First-principles data

At the r²SCAN level, Se substituting for N at an a-type threading edge dislocation (TED) in AlN [P63mc] (Burgers vector 1/3⟨11-20⟩, line along [0001], glide plane (1-100), core structure: 4 ring, one defect per 10.0 Å of line) (remark: not checked against measurements) shows a (+1/0) transition level above the bulk valence band maximum for the defect at the dislocation core of 2.68 eV and an ε(+1/0) − E_VBM in the bulk of 4.60 eV.
According to r²SCAN, Mn on In's site at the P core of the Lomer edge dislocation in InP [F-43m] (Burgers vector 1/2⟨110⟩, line along ⟨110⟩, glide plane (001), core structure: 5/7 ring, one defect per 16.7 Å of line) (remark: not checked against measurements; the crystal between the cell's cores is strongly sheared) has an ε(0/-1) − E_VBM in the bulk of 0.17 eV.
According to r²SCAN, nitrogen on the carbon sublattice at the C core of a basal 90° Shockley partial in SiC [P63mc] (4H polytype, Burgers vector 1/3⟨1-100⟩, line along ⟨11-20⟩, glide plane (0001), core structure: glide set, with the single-period reconstruction, one defect per 12.3 Å of line) (remark: not checked against measurements) has a (+1/0) transition level above the bulk valence band maximum for the defect at the dislocation core of 0.98 eV and a (0/-1) transition level above the bulk valence band maximum for the defect at the dislocation core of 1.49 eV.
According to r²SCAN, Be interstitial at the B-core 30° Shockley partial dislocation in BAs [F-43m] (Burgers vector 1/6⟨112⟩, line along ⟨110⟩, glide plane (111), core structure: glide set, with its core atoms paired along the line, one defect per 13.5 Å of line) (remark: not checked against measurements) has an ε(+2/+1) − E_VBM in the bulk of 0.86 eV and an ε(+1/0) − E_VBM in the bulk of 1.22 eV.
According to r²SCAN, interstitial Zn at the perfect 60° dislocation in Si [Fd-3m] (Burgers vector 1/2⟨110⟩, line along ⟨110⟩, glide plane (111), core structure: glide set, with a 5/7 ring and its core atoms paired along the line, one defect per 15.4 Å of line) (remark: not checked against measurements) has an ε(+2/+1) − E_VBM in the bulk of 0.03 eV and an ε(+1/0) − E_VBM in the bulk of 0.40 eV.
At the HSE06 on r2SCAN geometries level, Ga-site Na at a full basal ⟨a⟩ screw dislocation in GaN [P63mc] (Burgers vector 1/3⟨11-20⟩, line along ⟨11-20⟩, core structure: shuffle set, in the middle of a six-membered ring, one defect per 12.7 Å of line) (remark: not checked against measurements) shows an ε(-1/-2) − E_VBM in the bulk of 1.12 eV.
According to HSE06 on r2SCAN geometries, substitutional In on the Cd site at the Cd-core 30° Shockley partial in CdTe [F-43m] (Burgers vector 1/6⟨112⟩, line along ⟨110⟩, glide plane (111), core structure: glide set, unreconstructed, one defect per 18.5 Å of line) (remark: not checked against measurements; includes the potential of a charged line, which depends on the cell) has a (+1/-1) transition level above the bulk valence band maximum for the defect at the dislocation core of 0.81 eV.
At the r²SCAN level, substitutional As on the Ga site at the Ga-core 30° Shockley partial in GaP [F-43m] (Burgers vector 1/6⟨112⟩, line along ⟨110⟩, glide plane (111), core structure: glide set, with its core atoms paired along the line, one defect per 15.4 Å of line) (remark: not checked against measurements) shows an ε(+2/+1) − E_VBM in the bulk of 0.43 eV and an ε(+1/0) − E_VBM in the bulk of 0.87 eV.
According to HSE06 on r2SCAN geometries, V_C at the 30° Shockley partial dislocation line in C [Fd-3m] (Burgers vector 1/6⟨112⟩, line along ⟨110⟩, glide plane (111), core structure: glide set, with its core atoms paired along the line, one defect per 10.1 Å of line) (remark: not checked against measurements) has an ε(+1/0) − E_VBM in the bulk of 0.75 eV, an ε(0/-1) − E_VBM in the bulk of 2.27 eV and an ε(-1/-2) − E_VBM in the bulk of 4.81 eV.
At the r²SCAN level, Fe substituting for Ge at an undissociated screw dislocation in Ge [Fd-3m] (Burgers vector 1/2⟨110⟩, line along ⟨110⟩, core structure: glide set, reconstructed with a double period, one defect per 16.1 Å of line) (remark: not checked against measurements) shows an ε(0/-1) − E_VBM in the bulk of 0.04 eV.